Simulation summary

- 4H-silicon carbide, point defect Zn_{C}, 4H polytype, hexagonal (h) C site, charge -1, 1 unpaired electron, no free-carrier scattering, 1e20 defects/cm³, averaged over directions: HSE06 (partly with r2SCAN force constants) + T-matrix and Boltzmann transport (remark: the same calculation in r2SCAN missed its lab check on dopants that give free carriers; the defect's scattering is probably a little low; leaves out scattering by the defect's spin or reorientation; rough, as its electronic state depends on the k-points) lattice thermal conductivity κL at 300 K including only the force-constant perturbation of the defect 116 W/(m·K)